At the B3LYP-D4/C-PCM level, the intermediate in the aqueous cleavage of the Si-O bond of SiH3-OSiH3 (a cluster model of hydrogen silsesquioxane) by OH⁻ (3 further explicit waters, etchant at 1 mol/L, associative path; at this point: adduct) shows a distance between the central Si and the leaving O of 1.875 angstrom.
According to transition-state theory on HSE06-D3(BJ)//r2SCAN+rVV10, tricarbonyl(1,3-cyclohexadiene)ruthenium adsorbed on a full inhibitor layer of acetic acid (bound by AcOH + OH* → C2H3O2* + H2O; 3.4 per nm²), less one molecule per cell, on a-SiO2 (4.1 OH/nm²) (10 Pa gas pressure, 1.45 nm² cell) (remark: not checked against measurements; one patch of a glass that a learned potential made; the slab has a lower form; with estimated vibrations) has a log10 θ_eq of the intact molecule at 250 °C, neglecting reactions of -8.3.
According to CCSD(T)//ωB97X-D3(BJ), the gas-phase EI fragmentation PtCl(CO)2 + e⁻ → [Pt(CO)2]⁺ + Cl + 2e⁻ (remark: not checked against measurements) has a thermochemical onset at 0 K of 11.03 eV.
According to LAK on r2SCAN geometries, a Zn atom (bonded to 4 O; 2.89 Å from the defect) at interstitial H (charge -1; as H on metal; nearest metals In at 2.0 Å, In at 2.0 Å, Zn at 2.4 Å, Zn at 2.9 Å and In at 3.1 Å) in amorphous InGaZnO4 of low density (5.53 g/cm³) (remark: such values missed their lab check; a learned potential made the glass; usually not the lowest form at this charge) has a ⁶⁷Zn NQCC (C_Q) of -13.6 MHz.
At the r2SCAN meta-GGA level, V2AlC MAX phase (space group P63/mmc) shows a length of lattice vector a of 2.8852 angstrom and a c lattice constant of 13.1186 angstrom. When V2AlC (P63/mmc) is measured, a = 2.91, c = 13.1 Å (MAX phase, single crystal).
According to r2SCAN+rVV10, the etch step *Hf + *NH2 + HF(g) + H2O(g) → *Hf-F + H2O(g) + NH3(g) (HF turning NH2 into NH3, with H2O as the proton's relay) on aminated monoclinic HfO2 (001), bearing 3.8 bridging NH2 per nm² and 3.8 bridging OH per nm² (surface area of 1.06 nm² per cell) (remark: not checked against measurements; a better way to the gas may need less; the surface is metastable, as it has a lower form) has a desorption energy (E_des) of both product molecules of 1.87 eV.
According to r2SCAN+rVV10, a (001)-oriented ferroelectric BaTiO3 film (P4mm) sandwiched between short-circuited nickel-terminated NiAl(001) electrodes (17 cation layers, BaO-terminated, CsCl-type NiAl strained to match the film, abrupt interfaces, single domain, layers numbered from the interface the polarization points away from) (remark: not checked against measurements) has an out-of-plane polar displacement of cations relative to anions in cation layer 7 of 0.11 angstrom, an out-of-plane polar displacement of cations relative to anions in cation layer 8 of 0.13 angstrom, an out-of-plane polar displacement of cations relative to anions in cation layer 9 of 0.11 angstrom, an out-of-plane polar displacement of cations relative to anions in cation layer 10 of 0.13 angstrom, an out-of-plane polar displacement of cations relative to anions in cation layer 11 of 0.11 angstrom and an out-of-plane polar displacement of cations relative to anions in cation layer 12 of 0.13 angstrom.
According to r2SCAN-D4//ωB97X-D3(BJ), the gas-phase dissociative electron attachment e⁻ + Mo(NtBu)F2 → MoF2 + NtBu⁻ (remark: not checked against measurements) has a thermochemical onset at 0 K of 4.56 eV.
According to RPBE//rev-vdW-DF2, the reaction SiHN(CH3)2* → N(CH3)2* + SiH* on Si-terminated hexagonal MoSi2(10-11) has an activation barrier relative to the adsorbed reactant of 0.33 eV.
At the transition-state theory on r2SCAN+rVV10 level, the reaction [C4H9S]* + Ru(EtCp)2 → EtCp* + [C4H9S]Ru(EtCp) (Ru(EtCp)2 = bis(ethylcyclopentadienyl)ruthenium) at a full inhibitor layer of butanethiol (bound by BuSH → C4H9S* + ½ H2; 5.7 per nm²), less one molecule per cell, on bare Ru(0001) (1.57 nm² cell, gas at 10 Pa) (remark: not checked against measurements; an inhibitor lifts off the surface, over an unknown barrier; from a constrained structure, not a true saddle; includes a rearrangement of the surface; its electronic state is in doubt; the top may be a constrained point on the way into the layer; with estimated vibrations) shows a log10 of the pre-exponential factor for the reaction from the adsorbed state in s⁻¹ at 250 °C of 12.8 and a log10[k(250 °C)/s⁻¹] for the adsorbed precursor state reacting of -16.7.
At the RPBE//r2SCAN+rVV10 level, the reaction SiMe2(NMe2)2 → C6H17N2Si* + H* (by C-H scission, with the H going to the surface's N; SiMe2(NMe2)2 = bis(dimethylamino)dimethylsilane) on pristine TiN(100) (A = 1.16 nm² per cell) (remark: r2SCAN+rVV10 missed its lab check on barriers) shows an activation barrier from the adsorbed state of 1.07 eV and a TS energy relative to separated reactants of 1.97 eV.
According to HSE06-D3//r2SCAN+rVV10, Si(100)-(2×1) with one OH and one H on each dimer (OH all on the same side of the row) and adsorbed CO2 (undissociated, 0.85 molecules/nm²) (remark: not checked against measurements; at best metastable, as a reacted form is lower in r2SCAN+rVV10) has an adsorption energy (negative if bound) of -0.29 eV.
At the rev-vdW-DF2 level, SiHCH3_ad → CH3_ad + SiH_ad on ZrSi2(021) (Si-term., c < a < b) shows a length of the breaking C-Si bond in the transition state of 2.23 angstrom, a rigid-slab imaginary frequency at the first-order saddle point, given as a positive number of 228 1/cm, a net charge on the adsorbate at the saddle point (Bader partitioning) of -0.43 e and a ZPE correction to E_a,fwd of -0.04 eV.
According to B2GP-PLYP-D3(BJ)//ωB97X-D3(BJ), the gas-phase dissociative ionization e⁻ + APTES → Si(OEt)3 + NH2CH2CH2CH2⁺ (rearranged) + 2 e⁻ (parent molecule: (3-aminopropyl)triethoxysilane) (remark: not checked against measurements) has a thermochemical onset at 0 K of 9.76 eV.
At the r2SCAN + Boltzmann transport with electron-phonon scattering level, niobium monosulfide (NbS) (space group P-6m2) (remark: this method missed its lab check on Hall coefficients for a constant mean free path) shows a low-field Hall coefficient R_0 for H ∥ a at T = 295 K of -0.102 ×10⁻¹⁰ m³/C, an initial slope dρ_H/dB of the ordinary Hall resistivity at 295 K for B ∥ c (negative if electron-like) of -1.48 ×10⁻¹⁰ m³/C, an ordinary ⟨R_H⟩ (295 K, B → 0, orientation average) of -0.562 ×10⁻¹⁰ m³/C and a 295 K Hall mobility calculated from directional means (phonon scattering only) of 3.1 cm2/V·s.
At the B2GP-PLYP-D3(BJ)//ωB97X-D3(BJ) level, the gas-phase dissociative electron attachment e⁻ + Cu(OMe) → Cu + OCH3⁻ (remark: not checked against measurements) shows a thermochemical onset at 0 K of 1.00 eV.